DFT results

In2Ge2O7 (Fd-3m), neutral In vacancy, 44-atom cell | LDA (remark: doubtful) | net spin magnetic moment per cell 0.345 Bohr magnetons | maximum local spin moment 0.057 Bohr magnetons
In2GaAlN4 (I-4), neutral Al on the In site (Al_{In}) (site 1 of 2), 32 atoms per supercell, pure elements as reference | PBE+D3(BJ) (remark: doubtful: it includes the strain energy of another functional's geometry) | energy of formation -2.49 eV
Hf2Zr2Se3S5, 2D sheet | PET-OMAD-S (machine-learned potential) | formation enthalpy -1.48 eV per atom
magnesia (Fm-3m), (0 0 1)-oriented surface, 6.2 Å thick | r2SCAN | IP 5.45 eV; vs experiment: MgO (Fm-3m): ionisation energy = 9.1 eV (UPS)
TiTaSi4 (F222), (1 1 0)-oriented surface, 4.1 Å thick | PBEsol | mean NN distance 2.499 Å | z_max − z_min of the slab's atomic positions 2.318 Å | smallest interatomic separation 2.470 Å
Ti4CdAlC2 (P-6m2), (11-20)-oriented surface, 6.1 Å thick | PET-OMat-S (machine-learned potential) | surface energy γ 2.10 J m⁻²
Ni2TlS2 (I4/mmm), (1 0 1)-oriented surface, 7.1 Å thick | r2SCAN (remark: doubtful: it includes the strain energy of another functional's geometry) | surface energy γ 0.43 J m⁻²
SnSi2O6 (C222) | r2SCAN | mh* (harmonic average over directions) 1.960 m0
NaAlSi (P4/nmm), neutral interstitial H (H_{i}), 24-atom simulation cell, +0.75% equibiaxial strain parallel to (001) | SCAN | N(E) within ~0.4 eV of EF 0.140 states/eV per atom
Tl6Sb5Bi (P-4m2), substitutional Ti on the Tl site (Ti_{Tl}) (site 2 of 3), 1 out of 12 | PET-OMAD-S (machine-learned potential) | substitutional energy 0.15 eV
Mg4Zn3O7 (C2/m) | r2SCAN | mean atomic volume 9.5 Å³ per atom
ordered Ga0.6Al0.4As (Imm2), (1 0 0)-oriented surface, 6.1 Å thick | PBE | surface energy γ 0.67 J m⁻²